Calculated properties

Compound, System, Theory, Remark, "Energy of the transition state less that on the clean surface, both relative to the gas [eV]"
the reaction Ru(acac)2(CO)2* → Ru(CH3C(O)CHC(CH2)O)(acac)(CO)2* + H* on Ru(0001) precovered with 7.5 O per nm², "1.59 nm² cell, acac: acetylacetonate", RPBE//rev-vdW-DF2, -, 1.35
the reaction N2H4* → NH2NH* + H* on Mo(110) precovered with 1.1 PhMe per nm², 1.75 nm² cell, r2SCAN+rVV10//rev-vdW-DF2, the same calculation in rev-vdW-DF2 missed its lab check on clean surfaces' barriers; the clean surface's cell may differ in width, 0.15